Calculated properties

barium titanium oxide (Pm$\bar{3}$m, #221) (in the unit cell of BaZrO$_3$) was studied in AM05 (remark: doubtful), where its harmonic average of the effective mass of holes over crystal directions equals 1.255 mₑ.

Within PET-MAD-S 1.6 (machine-learned potential), MoWTaP$_3$ (P3m1, #156) (remark: without LO-TO splitting) is found to have an ω$_{max}$(Γ) of 422 cm-1.

alpha-GeTe (R3m) (at 3 GPa) was studied in WC, where its calculated smallest valence-to-conduction band gap at the same k-point equals 0.547 eV.

HfSi$_3$O$_8$ (C2/m, #12) was studied in PBE, where its calculated smallest valence-to-conduction band gap at the same k-point equals 3.515 eV.

cubic VSrO$_3$ was studied in PBE+U, where its D(E) averaged from about 0.2 eV below to about 0.2 eV above E$_F$ equals 0.284 states/eV per atom and its degree of spin polarisation around E$_F$ equals 100 %.

VSeO$_5$ (Pnma, #62) was studied in HSEsol, where its maximum atom-resolved spin moment equals 0.868 Bohr magnetons.

Within PBEsol, BC8 tin is found to have a D(E) averaged from about 0.2 eV below to about 0.2 eV above E$_F$ of 0.323 states/eV per atom.

Within PBE, a sheet of AlCl3 (-1% biaxial strain in its plane) (remark: doubtful) is found to have a harmonic average of the effective mass of holes over crystal directions of 1.945 mₑ.